{"compound": "clean (100) surface of TiN", "system": "reaction [C5HF6O2]* + Mo(CO)6 → [C5HF6O2]Mo(CO)5* + CO at a full inhibitor layer of hexafluoroacetylacetone (enol) (bound by Hhfac → C5HO2F6* + ½ H2; 2.8 per nm²), 1.78 nm² supercell", "method": "rev-vdW-DF2//r2SCAN+rVV10", "remark": "not checked against measurements; from a constrained structure, not a true saddle; its electronic state is in doubt", "surface reaction barrier starting from the adsorbed state [eV]": 5.29}
{"compound": "α-cristobalite SiO2(101) at a coverage of 4.9 Cl nm⁻²", "system": "reaction Cl* + Hf(MeCp)2Me(OMe) → Me* + Hf(MeCp)2Cl(OMe) (Hf(MeCp)2Me(OMe) = methoxo(methyl)bis(methylcyclopentadienyl)hafnium), 1.63 nm² supercell", "method": "r2SCAN+rVV10", "remark": "this method missed its lab check on barriers; a higher saddle may lie on the way", "surface reaction barrier starting from the adsorbed state [eV]": 1.09, "E_TS − E(separated reactants) [eV]": 0.45}